Simulation summary

monoclinic HfO2 [No. 14], F incorporated on the O sublattice adjacent to a N interstitial defect (F_O–N_i), charge +1, spin 1/2, on the O site with 3 Hf at a mean 2.08 Å, about C1 symmetry, nucleus: Hf with 7 O at 2.04 to 2.31 Å and 1 N at 2.78 Å, 2.78 Å from the atom with the most spin
functional: r2SCAN on HSE06 geometries
remark: this charge is never the stable one; the isotropic part lacks core polarization
isotropic hyperfine coupling constant of ¹⁷⁷Hf: -2.73 MHz
dipolar ¹⁷⁷Hf hyperfine coupling constant T (A∥ = a_iso + 2T): 0.62 MHz